GGA-PBEsol run on CdAu2SiS2Se2 in Fmm2 finished: atomic volume = 23.0 Å^3/atom